{"compound": "BaNi₄O₈", "space_group": "R3̄m", "method": "r²SCAN+U", "thermal pressure coefficient along the a axis at 300 K [MPa/K]": 1.9, "b-axis thermal pressure coefficient at 300 K [MPa/K]": 1.9, "compressive thermal stress along c per unit temperature rise in a fixed cell at 300 K [MPa/K]": 1.4}